Simulation summary

Compound, Symmetry, Case, Method, Remark, net magnetic moment μ [μ_B/atom]
FeAl, Imma, +3% biaxial strain in the (001) plane, MS-PBEl, doubtful: it relaxed to a cell whose proportions differ from the given one's by over 8%, 1.02